orthorhombic Ba2PdPtBi4 (Amm2) by r2SCAN+rVV10 → distance between the nearest palladium and bismuth atoms 2.72 angstrom, distance between the nearest platinum and bismuth atoms 2.73 angstrom, distance between the nearest barium and bismuth atoms 3.66 angstrom
monoclinic AgAuBr2Cl2 (C2/c) by r2SCAN + SOC → spin splitting ΔEVB 0.00 meV, valence-band spin-splitting coefficient α 0.00 eV Å, conduction-band spin splitting 0.00 meV, conduction band spin splitting parameter αc 0.00 eV Å